Computed values

When a Ga atom (bonded to 5 O at 1.87 to 2.03 Å) in amorphous InGaZnO$_{4}$ quenched at 270 K/ps (pristine, quenched model 1) is calculated with HSE06 on r2SCAN geometries (remark: such values missed their lab check; a learned potential made the glass), the nuclear quadrupole coupling constant C_Q of ⁷¹Ga is 12.8 MHz.